formula	space group	theory	bulk modulus [GPa]	measured
Na3PbNb4O12	Im-3	r²SCAN	144	-
Zn3WO6	P-421m	r2SCAN+rVV10	145	-
Ni2CaSi2	I4/mmm, #139	r²SCAN	114	-
Y2HfN3	P63/mmc	r²SCAN	202	-
Mg2GeO4	Imma, #74	r2SCAN+rVV10	164	Mg2GeO4 (phase not stated): bulk modulus = 179 GPa
GdCe2Rb5S8	Cm, #8	r2SCAN+rVV10	38	-
Hg3Pd2Ir3Te6	Cmcm	r²SCAN	86	-
Ba3Bi4O12	Im-3m	r²SCAN	122	-
Cr3In2O12	P213, #198	r²SCAN	42	-
IrCuTe4	P2/m, #10	r2SCAN+rVV10	81	-
Rh2(TeO3)3	P63/m	r²SCAN	52	-
Ag4TeO5	C2/c, #15	r2SCAN+rVV10	90	-
Ga2Sr6As2Se5	R-3m, #166	r2SCAN+rVV10	50	-
Ba2LiNaB12Se2	C2221, #20	r²SCAN	75	-
SnNiLi	Pnma, #62	r²SCAN	56	-
ZnBeP4	P21/c, #14	r²SCAN	86	-
VCoO4	Imma, #74	r2SCAN+U	192	-
Ta7B2C6	P63/mmc	r²SCAN	335	-
CuMgSO4F	P-1, #2	r²SCAN	65	-
Hf2Sb	C2/m, #12	r²SCAN	113	-
ZnLi2O2	P63/mmc, #194	r2SCAN+rVV10	111	-
NaBa2LaC4N8	P422, #89	r²SCAN	65	-
Ca8O9	Immm, #71	r2SCAN+rVV10	114	-
Sc4ZrNb3Al6	P6mm	r²SCAN	110	-
Ca2Be(SeO4)F4	I-4m2	r²SCAN	80	-
metamunirite (VNaO3)	-	r2SCAN+U	48	-
Ba2PF	R-3m	r²SCAN	31	-
LiMgBeSi2B11	Cmc21	r²SCAN	156	-
GaNiSc2	Fm-3m, #225	r²SCAN	101	-
In2Ag2Se3S	C2, #5	r2SCAN+rVV10	36	-
InRh2RuCrAs12	P-1, #2	r²SCAN	117	-
GaAcO3	Pm-3m, #221	r²SCAN	191	-